At the r2SCAN on HSE06 geometries level, the nitrogen–vacancy pair in Ge (at the measured lattice, charge -2, spin 1/2, about Cs symmetry, nucleus: Ge with 4 Ge at 2.45 to 2.47 Å, 4.32 Å from the atom with the most spin, mean of 2 alike) (remark: probably depends on the cell's size; sensitive to the k-mesh) shows a net spin on the atom (in its Voronoi cell) of 0.016 electrons.
At the HSE06 level, the complex formed by a magnesium dopant on a gallium site and the arsenic vacancy in GaAs (charge +1, spin 1/2, about C3v symmetry, nucleus: Ga with 4 As at 2.46 to 2.48 Å, 3.82 Å from the atom with the most spin, mean of 6 alike) (remark: this charge is never the stable one; not fully relaxed) shows a net spin on the atom (in its Voronoi cell) of 0.008 electrons, a net s spin on the atom (in its PAW sphere) of 0.002 electrons, a net p spin on the atom (in its PAW sphere) of 0.003 electrons and a net d spin on the atom (in its PAW sphere) of 0.001 electrons.
According to HSE06, the complex formed by a sulfur dopant on a carbon site and a titanium dopant on a silicon site in 4H-SiC (4H polytype, charge 0, spin 1, on the quasi-cubic site of C and the quasi-cubic site of Si, about C3v symmetry, nucleus: Si with 4 C at 1.81 to 1.91 Å, 3.17 Å from the atom with the most spin, mean of 6 alike) has a net spin on the atom (in its Voronoi cell) of 0.015 electrons, a net s spin on the atom (in its PAW sphere) of 0.001 electrons, a net p spin on the atom (in its PAW sphere) of 0.002 electrons and a net d spin on the atom (in its PAW sphere) of 0.002 electrons.
At the r2SCAN on HSE06 geometries level, the complex formed by a phosphorus dopant on a silicon site and the oxygen vacancy in zircon-type HfSiO₄ (charge 0, spin 1/2, about Cs symmetry, nucleus: Si with 4 O at 1.63 Å, 7.21 Å from the atom with the most spin) (remark: this charge is never the stable one) shows a net spin on the atom (in its Voronoi cell) of 0.003 electrons.
According to r2SCAN on HSE06 geometries, the complex formed by a germanium dopant on an aluminum site and a silicon dopant on an aluminum site in AlN (charge -1, spin 1/2, about Cs symmetry, nucleus: Si with 4 N at 1.68 to 1.81 Å, part of the defect, 3.47 Å from the atom with the most spin) (remark: this charge is never the stable one) has a net spin on the atom (in its Voronoi cell) of 0.010 electrons.
According to PBEsol on HSE06 geometries, a ruthenium dopant on a gallium site in GaP (charge -1, spin 1, about C3v symmetry, nucleus: Ru with 4 P at 2.27 to 2.32 Å, part of the defect and with the most spin) (remark: the ground state is unsure) has a net spin on the atom (in its Voronoi cell) of 0.878 electrons.
According to DD-PBE0 on HSE06 geometries, the complex formed by a lutetium dopant on a hafnium site and a silicon dopant on a hafnium site in baddeleyite-type HfO₂ (charge 0, spin 1/2, about C1 symmetry, nucleus: Hf with 7 O at 2.02 to 2.27 Å, 2.12 Å from the atom with the most spin) (remark: a lower, rearranged state exists) has a net spin on the atom (in its Voronoi cell) of -0.015 electrons.
According to DD-PBE0 on HSE06 geometries, a gold dopant on a titanium site in tetragonal SrTiO₃ (charge -2, spin 1/2, about C1 symmetry, nucleus: Ti with 6 O at 1.84 to 2.07 Å, 3.87 Å from the atom with the most spin) (remark: this charge is never the stable one; some of the distortion may be the host's own) has a net spin on the atom (in its Voronoi cell) of 0.029 electrons.
According to PBEsol on HSE06 geometries, the complex formed by substitutional bismuth and interstitial silicon in Si (charge 0, spin 1/2, about Cs symmetry, nucleus: Si with 4 Si at 2.29 to 2.36 Å, 3.69 Å from the atom with the most spin, mean of 2 alike) has a net spin on the atom (in its Voronoi cell) of 0.018 electrons.
According to r2SCAN on HSE06 geometries, Ag on Zn's site next to Ga on Zn's site in wurtzite ZnO [P63mc] (charge +1, spin 1/2, about C1 symmetry, nucleus: Ag with 4 O at 2.08 to 2.43 Å, part of the defect and with the most spin) has a net spin on the atom (in its Voronoi cell) of 0.374 electrons.
According to PBEsol on HSE06 geometries, the complex formed by a tungsten dopant on a hafnium site and a hydrogen interstitial defect in ordered Hf₀.₅Zr₀.₅O₂ [Pc, No. 7] (polar orthorhombic phase, Hf and Zr in alternate (001) planes, charge -1, spin 1, about C1 symmetry, nucleus: W with 1 H at 1.70 Å and 6 O at 2.05 to 2.20 Å, part of the defect and with the most spin) has a net spin on the atom (in its Voronoi cell) of 1.308 electrons.
According to r2SCAN on HSE06 geometries, the complex formed by a carbon dopant on an oxygen site and a hafnium dopant on an aluminum site in α-Al₂O₃ (charge 0, spin 1/2, about C1 symmetry, nucleus: O with 4 Al at 1.87 to 1.94 Å, 2.83 Å from the atom with the most spin) has a net spin on the atom (in its Voronoi cell) of 0.012 electrons.